DFT results

CO on amorphous SiO₂ (4.1 F per nm²), molecularly adsorbed at 0.69 per nm² by r2SCAN+rVV10 (remark: not checked against measurements; one small patch, and a learned potential made the glass; the surface is metastable, as it has a lower form) → adsorption energy (negative if bound) -0.20 eV
acetic acid adsorbed on hydroxylated monoclinic HfO2(001), with 7.6 bridging OH per nm², molecularly adsorbed at 0.95 per nm² by r2SCAN+rVV10 (remark: not checked against measurements; at best metastable, as a reacted form is lower in r2SCAN+rVV10) → adsorption energy (negative if bound) -1.39 eV